DFT results

- hexagonal vanadium zinc aluminum carbide V4ZnAlC2 (P-6m2): DFT-r2SCAN electronic DOS in a window of about ±0.2 eV centered on the Fermi energy 0.596 states/eV per atom
- CaMgAgAuCd (C2221), on the lattice of CaMgAgAuZn: DFT-HSE06 electronic DOS in a window of about ±0.2 eV centered on the Fermi energy 0.413 states/eV per atom
- trigonal In4N3P (P3m1): DFT-PBEsol electronic DOS in a window of about ±0.2 eV centered on the Fermi energy 0.102 states/eV per atom
- cubic intermetallic MnCo2Al (Fm-3m): DFT-HSE06 electronic DOS in a window of about ±0.2 eV centered on the Fermi energy 0.426 states/eV per atom, spin polarization near EF -38.99 %, largest atomic spin magnetic moment 3.956 μ_B
- tetragonal intermetallic TiCu3Ga4 (P4/mmm): MS-PBEl electronic DOS in a window of about ±0.2 eV centered on the Fermi energy 0.476 states/eV per atom
- In2GaAs2Sb (P3m1): DFT-r2SCAN electronic DOS in a window of about ±0.2 eV centered on the Fermi energy 0.047 states/eV per atom
- cubic intermetallic LiPdGa2 (Fm-3m): DFT (LDA) electronic DOS in a window of about ±0.2 eV centered on the Fermi energy 0.224 states/eV per atom, Fermi velocity averaged over the Fermi surface 10.80 10⁵ m/s
- Zr2PdN (R-3m): r2SCAN+rVV10 electronic DOS in a window of about ±0.2 eV centered on the Fermi energy 0.683 states/eV per atom, Fermi velocity averaged over the Fermi surface 3.321 10⁵ m/s
- trigonal PtSnS2Te2 (P3m1), under biaxial strain of +2% in the (0001) plane, other dimensions fixed: rVV10 (remark: doubtful: it relaxed to a cell whose proportions differ from the given one's by over 8%) electronic DOS in a window of about ±0.2 eV centered on the Fermi energy 0.403 states/eV per atom, strain energy 8.064 meV/atom, avg. in-plane stress (+ = tension) 2.483 GPa
- trigonal Zr2SSe2Te (P3m1), same cell size and shape as Ge2SSe2Te: optB86b-vdW electronic DOS in a window of about ±0.2 eV centered on the Fermi energy 0.326 states/eV per atom
- rhombohedral intermetallic Mo2Cr3Fe (R-3m), pressure: 12 GPa: DFT-r2SCAN electronic DOS in a window of about ±0.2 eV centered on the Fermi energy 1.290 states/eV per atom
- NiZnSi (Imma), on the lattice of NiZnGa: DFT-r2SCAN electronic DOS in a window of about ±0.2 eV centered on the Fermi energy 0.520 states/eV per atom, largest atomic spin magnetic moment 0.000 μ_B